Calculated properties

At the r²SCAN level, ZrTi4Mn5 (P4/mmm) shows an ε′(633 nm) of 0.96 and an ε2 at 633 nm of 13. At the r²SCAN level, Au3In2Sn (Immm) shows an ε′(633 nm) of -31 and an ε2 at 633 nm of 21. According to r²SCAN, Ni3Zn2In (P4/mmm) has an ε′(633 nm) of -6.6 and an ε2 at 633 nm of 11. At the r²SCAN level, ScHf2Al6 (P6/mmm) shows an ε′(633 nm) of 4.7 and an ε2 at 633 nm of 19. At the r²SCAN level, Y2Ag3SnS6 (C2/m) shows an ε′(633 nm) of 7.1 and an ε2 at 633 nm of 4.0. At the r²SCAN+rVV10 level, La3BiNSe (P21/m) shows an ε′(633 nm) of 8.4 and an ε2 at 633 nm of 6.2. At the r²SCAN level, ScRhIn2 (Cmcm) shows an ε′(633 nm) of 3.7 and an ε2 at 633 nm of 24. According to r²SCAN, CaIrAuGa2 (P4/nmm) has an ε′(633 nm) of -9.0 and an ε2 at 633 nm of 16. At the r²SCAN+rVV10 level, Bi3In3S8 (R-3m) shows an ε′(633 nm) of 7.9 and an ε2 at 633 nm of 4.2. At the r²SCAN+rVV10 level, In3SnTe4 (I4/mmm) shows an ε′(633 nm) of 11 and an ε2 at 633 nm of 17. At the r²SCAN+rVV10 level, Ba5YS6 (C2/m) shows an ε′(633 nm) of 3.4 and an ε2 at 633 nm of 0.14. According to r²SCAN, Li3AmP2 (P-3m1) has an ε′(633 nm) of 5.2 and an ε2 at 633 nm of 4.9. At the r²SCAN level, CsPb2F7 (Cmmm) shows an ε′(633 nm) of 0.83 and an ε2 at 633 nm of 0.17. At the r²SCAN level, Mg12PdIn3 (P4/mmm) shows an ε′(633 nm) of -27 and an ε2 at 633 nm of 14. According to r²SCAN, MgCuAu4Al2 (R-3m) has an ε′(633 nm) of -11 and an ε2 at 633 nm of 21. At the r²SCAN level, Y3PdPt2 (Cmmm) shows an ε′(633 nm) of -5.2 and an ε2 at 633 nm of 9.5. According to r²SCAN, Sc3HfZr2N6 (C2/m) has an ε′(633 nm) of -4.8 and an ε2 at 633 nm of 1.0. According to r²SCAN, Ta6Mo5Sn (Immm) has an ε′(633 nm) of 1.9 and an ε2 at 633 nm of 29. According to r²SCAN, Zr2Pd3Pt3 (Pmmm) has an ε′(633 nm) of 31 and an ε2 at 633 nm of 44. According to r²SCAN, TaNb3N (P2/m) has an ε′(633 nm) of -1.5 and an ε2 at 633 nm of 25. At the r²SCAN level, Sr3Pd8Zn (R3m) shows an ε′(633 nm) of -6.3 and an ε2 at 633 nm of 17. At the r²SCAN level, Sr2Pd3AgIn4 (P-4m2) shows an ε′(633 nm) of -13 and an ε2 at 633 nm of 12. At the r²SCAN level, ZrFeZn (Imma) shows an ε′(633 nm) of -0.75 and an ε2 at 633 nm of 20. At the r²SCAN level, ZrNiSi (P21/m) shows an ε′(633 nm) of 5.5 and an ε2 at 633 nm of 22.